Hf₂Pd₃Cu₃ in R32, #155
functional: DFT-r2SCAN
shear modulus μ: 31.0 GPa
tensile modulus: 87.6 GPa
Poisson ratio: 0.41
ρ: 11.9 g cm⁻³
bulk modulus under hydrostatic loading: 169 GPa
Ranganathan–Ostoja-Starzewski anisotropy index: 11

Pt₇InBi₂P₂ in I4/mmm, #139
functional: DFT-r2SCAN
shear modulus μ: 53.3 GPa
tensile modulus: 143 GPa
Poisson ratio: 0.34
ρ: 14.2 g cm⁻³
bulk modulus under hydrostatic loading: 150 GPa
Ranganathan–Ostoja-Starzewski anisotropy index: 0.88

HoCr₄Al₈ in I4/mmm, #139
functional: DFT-r2SCAN
shear modulus μ: 86.6 GPa
tensile modulus: 201 GPa
Poisson ratio: 0.16
ρ: 4.66 g cm⁻³
bulk modulus under hydrostatic loading: 98.1 GPa
Ranganathan–Ostoja-Starzewski anisotropy index: 0.07

Ca₃Ag₄Si₄ in Immm, #71
functional: DFT-r2SCAN
shear modulus μ: 30.8 GPa
tensile modulus: 80.4 GPa
Poisson ratio: 0.31
ρ: 4.80 g cm⁻³
bulk modulus under hydrostatic loading: 66.0 GPa
Ranganathan–Ostoja-Starzewski anisotropy index: 0.46

La₂Co₂Ge₂C in C2/m, #12
functional: DFT-r2SCAN
shear modulus μ: 48.4 GPa
tensile modulus: 123 GPa
Poisson ratio: 0.27
ρ: 7.12 g cm⁻³
bulk modulus under hydrostatic loading: 87.6 GPa
Ranganathan–Ostoja-Starzewski anisotropy index: 1.5

Sr₂PN₃ in Cmce, #64
functional: DFT-r2SCAN
shear modulus μ: 65.4 GPa
tensile modulus: 164 GPa
Poisson ratio: 0.25
ρ: 4.76 g cm⁻³
bulk modulus under hydrostatic loading: 110 GPa
Ranganathan–Ostoja-Starzewski anisotropy index: 0.76

Cu₃GaV₄O₁₄ in P1, #1
functional: r2SCAN+U
shear modulus μ: 31.4 GPa
tensile modulus: 81.1 GPa
Poisson ratio: 0.29
ρ: 3.98 g cm⁻³
bulk modulus under hydrostatic loading: 51.2 GPa
Ranganathan–Ostoja-Starzewski anisotropy index: 1.9

KBiCu₂S₃ in P1̄, #2
functional: DFT-r2SCAN
shear modulus μ: 15.8 GPa
tensile modulus: 41.0 GPa
Poisson ratio: 0.30
ρ: 4.99 g cm⁻³
bulk modulus under hydrostatic loading: 33.8 GPa
Ranganathan–Ostoja-Starzewski anisotropy index: 0.54

BaAg2GeAs in I4mm
functional: DFT-r2SCAN
shear modulus μ: 32.7 GPa
tensile modulus: 83.3 GPa
Poisson ratio: 0.27
ρ: 7.15 g cm⁻³
bulk modulus under hydrostatic loading: 61.0 GPa
Ranganathan–Ostoja-Starzewski anisotropy index: 0.19

Ba₃Fe₂TiO₉ in P6₃mc, #186
functional: r2SCAN+U
shear modulus μ: 73.8 GPa
tensile modulus: 187 GPa
Poisson ratio: 0.27
ρ: 6.07 g cm⁻³
bulk modulus under hydrostatic loading: 133 GPa
Ranganathan–Ostoja-Starzewski anisotropy index: 0.19

LaAuZn₃ in Cmcm, #63
functional: DFT-r2SCAN
shear modulus μ: 19.0 GPa
tensile modulus: 53.1 GPa
Poisson ratio: 0.40
ρ: 8.86 g cm⁻³
bulk modulus under hydrostatic loading: 84.5 GPa
Ranganathan–Ostoja-Starzewski anisotropy index: 0.68

YHfZr₂P₄ in P2/m, #10
functional: DFT-r2SCAN
shear modulus μ: 78.5 GPa
tensile modulus: 196 GPa
Poisson ratio: 0.25
ρ: 6.19 g cm⁻³
bulk modulus under hydrostatic loading: 129 GPa
Ranganathan–Ostoja-Starzewski anisotropy index: 1.2